Calculated properties

- HfMo7 in C2/m, dilute Ag solute: DFT-r2SCAN solution energy of Ag on the Mo site 2.00 eV, enthalpy of solution of Ag substituting for Mo at the solubility limit 2.00 eV, misfit volume of substitutional silver on the molybdenum sublattice 1.7 Å3